Relaxed structures from a DFT study of interstitial Cu at the P core of the 30° Shockley partial in BP (F-43m)

They can include metastable forms and reference structures, such as a clean host or a free molecule. Learned potentials proposed many of the starting structures, and made any amorphous part.

The defect in the dipole's cell (B288CuP288, charge +3), relaxed in r2SCAN:
577
Lattice="17.1489 -15.7539 0.7958 16.2748 15.7539 -0.6512 0 0 12.8304" pbc="T T T"
P 10.003 7.54 -0.248
B 11.875 8.188 -0.157
B 22.995 8.185 -0.198
B 13.82 2.945 -0.05
P 13.77 4.911 -0.104
P 19.335 4.909 -0.085
B 15.624 5.561 -0.084
B 21.174 5.569 -0.127
P 15.606 7.527 -0.098
P 21.155 7.523 -0.137
B 17.46 8.176 -0.094
P 17.465 10.14 -0.072
P 11.891 10.166 -0.138
B 13.765 10.807 -0.082
B 19.316 10.789 -0.09
P 17.546 2.29 -0.015
B 19.381 2.948 -0.04
P 13.814 12.775 -0.015
P 19.338 12.752 -0.037
B 15.686 13.431 0.007
P 10.344 -0.373 0.126
P 15.795 -0.332 0.083
B 12.133 0.315 0.067
B 17.625 0.324 0.066
B 10.369 -2.349 0.236
B 21.472 -2.282 0.214
P 23.419 -5.548 0.361
B 8.579 -5.035 0.373
B 25.289 -4.866 0.449
P 8.583 -3.125 0.364
P 25.293 -2.863 0.407
P 6.718 -5.634 0.465
B 4.905 -2.353 0.57
B 27.208 -2.255 0.726
P 4.955 -0.36 0.694
B 3.175 0.335 0.789
P 32.963 -0.336 0.923
B 31.147 0.336 0.969
P 3.352 2.314 0.955
B 5.242 2.966 1.003
P 27.366 -0.287 1.09
P 5.298 4.934 1.099
B 27.601 3.02 1.229
P 27.621 4.963 1.26
B 7.184 5.555 1.254
B 9.068 8.212 1.323
P 9.151 2.25 1.409
P 25.77 2.391 1.413
P 10.962 4.906 1.421
B 23.937 5.605 1.373
P 23.924 7.545 1.379
B 11.009 2.934 1.485
B 22.145 2.965 1.504
P 16.56 4.908 1.529
P 22.107 4.923 1.465
B 12.825 5.563 1.481
B 18.406 5.56 1.519
P 12.812 7.535 1.462
P 18.385 7.521 1.507
B 14.675 8.182 1.501
B 20.231 8.171 1.478
P 20.228 10.125 1.495
P 14.687 10.151 1.525
B 16.548 10.8 1.541
P 7.682 -0.58 1.554
B 20.409 0.331 1.643
P 14.766 2.29 1.578
P 20.319 2.295 1.565
B 16.609 2.944 1.577
P 16.588 12.767 1.601
B 18.444 13.424 1.593
B 16.82 -12.77 1.745
P 13.034 -0.344 1.703
P 18.577 -0.329 1.673
P 24.077 -0.279 1.667
B 9.397 0.286 1.693
B 14.862 0.325 1.678
P 14.966 -13.433 1.757
P 16.867 -10.804 1.809
B 18.726 -10.151 1.824
P 18.745 -8.183 1.849
B 15.037 -7.531 1.844
P 15.022 -5.57 1.833
B 16.868 -4.914 1.823
P 11.293 -2.985 1.843
P 16.825 -2.95 1.776
B 13.116 -2.308 1.786
B 18.669 -2.294 1.774
B 13.188 -10.142 1.855
P 13.192 -8.186 1.873
B 20.607 -7.533 1.89
P 20.602 -5.562 1.873
B 11.322 -4.943 1.884
B 22.463 -4.902 1.932
P 22.432 -2.93 1.865
B 24.284 -2.235 1.923
P 24.351 -8.206 2.03
B 9.499 -7.568 1.967
P 9.492 -5.626 1.972
B 7.649 -2.458 1.956
B 25.763 0.533 1.991
P 26.231 -5.55 2.095
B 5.797 -4.988 2.092
P 5.807 -3.045 2.125
B 28.114 -4.922 2.249
P 28.154 -2.949 2.321
B 5.996 0.296 2.288
B 30.053 -2.314 2.39
P 2.259 -0.342 2.372
B 0.444 0.335 2.416
P 30.242 -0.335 2.557
B 28.461 0.336 2.64
P 6.162 2.301 2.619
P 28.514 2.33 2.781
B 8.13 2.891 2.919
P 8.129 4.886 2.907
B 26.701 5.613 2.883
B 24.843 3.111 2.979
P 24.842 5.011 2.973
B 10.007 5.551 2.992
P 10.003 7.542 2.96
B 23.002 8.178 3.01
P 11.971 2.28 3.134
P 23.058 2.33 3.114
P 13.769 4.911 3.104
P 19.34 4.908 3.122
B 15.624 5.561 3.124
B 21.18 5.567 3.08
P 15.606 7.528 3.11
P 21.158 7.523 3.07
B 11.875 8.19 3.052
B 17.46 8.176 3.113
P 17.467 10.142 3.135
P 11.889 10.169 3.072
B 13.763 10.808 3.13
B 19.32 10.79 3.116
B 23.094 0.352 3.219
P 17.551 2.29 3.192
B 13.82 2.945 3.159
B 19.387 2.946 3.167
P 13.808 12.777 3.199
P 19.351 12.754 3.168
B 15.679 13.431 3.22
P 17.722 -13.435 3.341
P 15.809 -0.331 3.289
P 21.306 -0.319 3.282
B 12.093 0.319 3.297
B 17.642 0.325 3.27
B 14.072 -12.763 3.384
B 19.593 -12.771 3.363
P 14.103 -10.801 3.441
P 19.647 -10.805 3.43
B 15.951 -10.147 3.421
P 15.962 -8.183 3.445
B 17.815 -7.531 3.449
P 17.803 -5.565 3.436
B 14.092 -4.921 3.437
P 14.053 -2.959 3.393
P 19.614 -2.948 3.403
B 15.887 -2.297 3.369
B 21.46 -2.281 3.425
P 10.275 -0.387 3.362
B 21.52 -10.161 3.49
P 10.428 -8.203 3.548
P 21.543 -8.185 3.51
B 12.268 -7.539 3.487
P 12.255 -5.585 3.478
B 19.656 -4.913 3.458
B 10.358 -2.34 3.452
B 23.415 -7.537 3.601
P 23.421 -5.549 3.568
B 8.555 -4.967 3.589
P 8.543 -3.007 3.586
P 25.305 -2.875 3.608
Cu 7.74 0.67 3.568
P 6.717 -5.627 3.675
B 25.294 -4.871 3.654
B 4.932 -2.359 3.777
B 27.233 -2.267 3.916
P 5.037 -0.383 3.901
B 25.798 0.528 3.879
B 3.223 0.329 3.97
P 27.478 -0.301 4.192
P 32.941 -0.336 4.152
B 31.119 0.336 4.203
P 3.362 2.31 4.162
B 5.251 2.959 4.24
P 5.301 4.931 4.31
B 27.616 3.025 4.407
P 25.793 2.385 4.48
P 27.626 4.965 4.46
B 7.185 5.554 4.467
B 9.067 8.213 4.533
P 10.962 4.907 4.633
B 23.936 5.606 4.607
P 23.924 7.546 4.603
P 9.157 2.27 4.689
B 11.026 2.934 4.698
B 22.141 2.966 4.723
P 16.561 4.908 4.736
P 22.104 4.925 4.681
B 12.826 5.562 4.689
B 18.406 5.559 4.725
P 12.812 7.535 4.67
P 18.384 7.52 4.713
B 14.676 8.181 4.709
B 20.229 8.169 4.685
P 14.689 10.15 4.731
P 20.225 10.123 4.705
B 16.55 10.799 4.747
P 24.182 -0.273 4.765
P 14.769 2.29 4.785
P 20.315 2.295 4.781
B 16.61 2.944 4.784
P 16.592 12.766 4.805
B 18.449 13.424 4.795
P 13.05 -0.343 4.9
P 18.567 -0.329 4.898
B 14.871 0.325 4.876
B 20.392 0.331 4.873
P 14.961 -13.433 4.972
B 16.817 -12.769 4.959
P 16.865 -10.804 5.018
B 18.725 -10.15 5.035
P 15.022 -5.569 5.042
B 16.867 -4.914 5.032
P 11.297 -2.985 5.048
P 16.823 -2.95 4.986
B 13.119 -2.307 4.989
B 18.666 -2.294 4.985
B 9.31 0.281 4.994
B 13.19 -10.14 5.059
P 13.194 -8.185 5.081
P 18.745 -8.181 5.058
B 15.038 -7.53 5.052
B 20.608 -7.531 5.099
P 20.605 -5.558 5.08
B 11.323 -4.944 5.087
B 22.469 -4.897 5.138
P 22.443 -2.921 5.068
B 24.307 -2.228 5.113
P 24.352 -8.207 5.238
B 9.5 -7.568 5.164
P 9.493 -5.627 5.162
P 26.229 -5.547 5.306
B 5.792 -4.991 5.305
B 7.622 -2.444 5.26
P 5.793 -3.051 5.354
B 28.108 -4.918 5.462
P 28.144 -2.94 5.537
B 30.037 -2.308 5.604
P 2.286 -0.343 5.563
B 0.47 0.335 5.609
B 5.898 0.313 5.562
P 7.598 -0.562 5.685
P 30.158 -0.324 5.793
B 28.312 0.358 5.877
P 6.181 2.279 5.855
P 28.469 2.335 5.994
P 8.125 4.884 6.12
B 26.707 5.603 6.089
B 8.116 2.888 6.172
B 24.905 2.959 6.178
P 24.874 4.931 6.176
B 10.004 5.551 6.203
P 10.004 7.541 6.168
B 22.995 8.185 6.217
P 11.978 2.28 6.349
P 23.084 2.31 6.315
P 13.771 4.912 6.313
P 19.335 4.909 6.331
B 15.625 5.561 6.332
B 21.174 5.569 6.288
P 15.606 7.528 6.318
P 21.155 7.523 6.278
B 11.876 8.189 6.258
B 17.46 8.176 6.322
P 17.465 10.14 6.344
P 11.892 10.166 6.277
B 13.766 10.807 6.334
B 19.315 10.789 6.325
B 23.228 0.356 6.4
P 17.545 2.29 6.401
B 13.824 2.946 6.368
B 19.38 2.948 6.376
P 13.814 12.775 6.401
P 19.338 12.752 6.379
B 15.685 13.431 6.422
P 17.731 -13.435 6.546
P 15.795 -0.332 6.501
P 21.378 -0.32 6.47
B 12.126 0.314 6.486
B 17.625 0.324 6.482
B 14.05 -12.769 6.595
B 19.599 -12.773 6.57
P 14.095 -10.804 6.65
P 19.65 -10.806 6.637
B 15.947 -10.15 6.63
P 17.804 -5.564 6.644
B 14.089 -4.921 6.645
P 14.048 -2.958 6.602
P 19.619 -2.944 6.609
B 15.882 -2.297 6.577
B 21.472 -2.282 6.629
P 10.337 -0.378 6.575
B 21.522 -10.162 6.7
P 15.961 -8.184 6.653
P 21.544 -8.186 6.718
B 12.266 -7.541 6.695
B 17.815 -7.531 6.657
P 12.25 -5.585 6.687
B 19.659 -4.911 6.665
B 10.366 -2.351 6.656
P 10.423 -8.202 6.755
B 23.415 -7.536 6.81
P 23.419 -5.548 6.777
B 8.578 -5.033 6.793
P 8.579 -3.122 6.791
P 25.293 -2.863 6.822
P 6.718 -5.633 6.882
B 25.289 -4.866 6.865
B 4.902 -2.35 6.988
B 27.208 -2.255 7.141
P 4.948 -0.356 7.132
B 3.169 0.336 7.207
P 32.962 -0.336 7.34
B 31.146 0.336 7.385
P 3.358 2.314 7.376
P 27.366 -0.287 7.505
B 5.257 2.958 7.453
P 5.302 4.929 7.52
B 27.601 3.02 7.644
P 27.622 4.962 7.675
B 7.184 5.558 7.676
B 9.068 8.213 7.739
P 25.77 2.391 7.828
P 10.962 4.905 7.839
B 23.937 5.605 7.788
P 23.924 7.545 7.794
P 9.144 2.245 7.853
B 11.003 2.933 7.905
B 22.145 2.965 7.92
P 16.56 4.908 7.945
P 22.107 4.923 7.88
B 12.824 5.563 7.897
B 18.406 5.56 7.934
P 12.812 7.535 7.878
P 18.385 7.521 7.922
B 14.675 8.182 7.917
B 20.231 8.171 7.893
P 20.229 10.126 7.911
P 14.687 10.151 7.94
P 7.669 -0.543 8.05
P 14.765 2.289 7.996
P 20.319 2.295 7.98
B 16.608 2.944 7.993
B 16.548 10.8 7.956
P 16.588 12.767 8.017
B 18.444 13.425 8.008
P 13.027 -0.344 8.126
P 18.577 -0.329 8.089
P 24.077 -0.279 8.082
B 9.378 0.294 8.131
B 14.858 0.324 8.094
B 20.409 0.331 8.058
P 14.966 -13.433 8.173
B 16.82 -12.77 8.162
P 16.867 -10.804 8.224
B 18.726 -10.151 8.241
P 15.023 -5.57 8.248
B 16.868 -4.914 8.238
P 16.825 -2.95 8.192
B 13.115 -2.308 8.202
B 18.669 -2.294 8.189
B 13.188 -10.142 8.27
P 13.193 -8.187 8.288
P 18.745 -8.183 8.265
B 15.037 -7.531 8.259
B 20.607 -7.532 8.307
P 20.602 -5.561 8.288
B 11.321 -4.943 8.3
B 22.463 -4.902 8.347
P 11.292 -2.984 8.263
P 22.432 -2.93 8.28
B 24.284 -2.235 8.338
P 24.351 -8.206 8.446
B 9.5 -7.569 8.382
P 9.492 -5.628 8.388
B 7.645 -2.442 8.381
B 25.763 0.533 8.406
P 26.232 -5.55 8.511
B 5.797 -4.986 8.508
P 5.807 -3.041 8.543
B 28.114 -4.922 8.665
P 28.154 -2.949 8.736
B 6.024 0.3 8.705
B 30.053 -2.314 8.805
P 2.26 -0.341 8.789
B 0.445 0.334 8.834
P 30.242 -0.335 8.973
P 6.21 2.264 9.046
B 28.461 0.336 9.055
P 28.513 2.33 9.197
P 8.131 4.876 9.32
B 26.702 5.612 9.298
B 8.127 2.873 9.359
B 24.843 3.111 9.394
P 24.842 5.011 9.388
B 10.004 5.551 9.408
P 10.003 7.541 9.376
B 23.002 8.177 9.425
P 23.058 2.33 9.529
P 13.767 4.91 9.52
P 19.34 4.908 9.538
B 15.622 5.561 9.539
B 21.18 5.567 9.495
P 15.606 7.527 9.525
P 21.158 7.523 9.485
B 11.874 8.19 9.467
B 17.46 8.177 9.529
P 17.468 10.142 9.55
P 11.889 10.169 9.487
B 13.763 10.808 9.545
B 19.321 10.792 9.531
B 23.094 0.352 9.634
P 11.962 2.278 9.555
P 17.551 2.29 9.608
B 13.814 2.943 9.576
B 19.387 2.946 9.582
P 13.808 12.777 9.614
P 19.354 12.757 9.583
B 15.679 13.431 9.635
P 15.809 -0.332 9.703
P 21.306 -0.319 9.697
B 12.072 0.315 9.715
B 17.642 0.325 9.684
P 17.724 -13.435 9.757
B 14.072 -12.763 9.799
B 19.595 -12.772 9.78
P 19.648 -10.806 9.846
B 15.95 -10.147 9.837
P 14.053 -2.959 9.808
P 19.614 -2.948 9.818
B 15.887 -2.297 9.783
B 21.461 -2.281 9.84
P 10.241 -0.376 9.785
P 14.103 -10.801 9.856
B 21.521 -10.162 9.906
P 15.962 -8.183 9.86
P 21.544 -8.186 9.926
B 12.268 -7.54 9.902
B 17.814 -7.531 9.864
P 12.256 -5.585 9.893
P 17.803 -5.565 9.852
B 14.093 -4.921 9.852
B 19.656 -4.913 9.873
B 10.353 -2.333 9.866
P 10.429 -8.205 9.963
B 23.415 -7.536 10.017
P 23.421 -5.548 9.984
B 8.555 -4.97 10.004
P 8.544 -3.01 10.001
P 25.305 -2.875 10.023
P 6.717 -5.628 10.09
B 25.294 -4.871 10.07
B 4.934 -2.352 10.191
B 27.233 -2.267 10.331
P 5.067 -0.373 10.303
B 25.798 0.528 10.294
B 3.241 0.326 10.382
P 27.477 -0.301 10.607
P 32.942 -0.336 10.568
B 31.119 0.336 10.62
P 3.371 2.307 10.573
B 5.265 2.949 10.641
P 5.306 4.924 10.72
B 27.616 3.025 10.822
P 25.793 2.385 10.896
P 27.626 4.965 10.875
B 7.186 5.554 10.877
B 9.067 8.213 10.947
P 10.956 4.899 11.046
B 23.936 5.605 11.022
P 23.924 7.545 11.018
P 9.118 2.236 11.056
B 10.99 2.924 11.112
B 22.141 2.966 11.138
P 22.104 4.924 11.096
B 12.821 5.559 11.104
B 18.406 5.559 11.14
P 12.811 7.532 11.085
P 18.384 7.52 11.129
B 14.675 8.18 11.124
B 20.23 8.17 11.1
P 14.688 10.149 11.147
P 20.226 10.124 11.12
P 24.182 -0.273 11.18
P 14.767 2.289 11.199
P 20.315 2.295 11.196
B 16.61 2.944 11.198
P 16.56 4.908 11.151
B 16.55 10.799 11.162
P 16.593 12.766 11.22
B 18.451 13.424 11.209
P 13.048 -0.342 11.311
P 18.567 -0.329 11.312
B 14.87 0.324 11.289
B 20.392 0.33 11.288
P 14.961 -13.433 11.388
B 16.816 -12.769 11.374
P 16.865 -10.804 11.433
B 18.725 -10.15 11.449
B 16.867 -4.914 11.447
P 16.823 -2.95 11.401
B 13.119 -2.307 11.403
B 18.666 -2.294 11.4
B 9.278 0.284 11.385
B 13.19 -10.14 11.474
P 13.194 -8.185 11.496
P 18.745 -8.181 11.473
B 15.037 -7.53 11.468
B 20.608 -7.53 11.513
P 15.022 -5.569 11.457
P 20.604 -5.558 11.495
B 11.324 -4.944 11.501
P 11.296 -2.985 11.459
P 22.442 -2.921 11.483
B 24.307 -2.228 11.528
B 9.5 -7.57 11.579
P 9.494 -5.63 11.575
B 22.468 -4.896 11.553
P 24.352 -8.208 11.652
P 26.229 -5.548 11.721
B 5.793 -4.99 11.72
B 7.623 -2.437 11.667
P 5.795 -3.049 11.764
B 28.108 -4.918 11.877
P 28.144 -2.94 11.952
B 30.037 -2.308 12.02
P 7.615 -0.54 12.031
P 2.294 -0.344 11.972
B 0.475 0.335 12.024
B 5.914 0.316 11.965
P 30.158 -0.324 12.208
B 28.312 0.358 12.293
P 6.187 2.276 12.257
P 28.469 2.335 12.409
P 8.126 4.88 12.527
B 26.707 5.602 12.504
B 8.117 2.883 12.558
B 24.905 2.959 12.593
P 24.874 4.931 12.592
B 10.002 5.551 12.615
P 23.084 2.31 12.73
B 23.228 0.356 12.815
P 11.973 2.279 12.754
P 21.377 -0.32 12.885
P 17.731 -13.435 12.959
B 14.05 -12.769 13.01
B 19.599 -12.774 12.978
P 19.65 -10.807 13.05
B 15.946 -10.15 13.045
P 14.048 -2.958 13.016
P 19.619 -2.944 13.024
B 15.882 -2.297 12.992
P 14.095 -10.804 13.065
B 21.522 -10.162 13.107
P 15.961 -8.184 13.068
P 21.544 -8.186 13.13
B 12.266 -7.541 13.11
B 17.814 -7.531 13.072
P 12.25 -5.585 13.101
P 17.804 -5.564 13.059
B 14.089 -4.921 13.06
B 19.659 -4.911 13.08
P 10.423 -8.203 13.171
B 23.415 -7.537 13.223
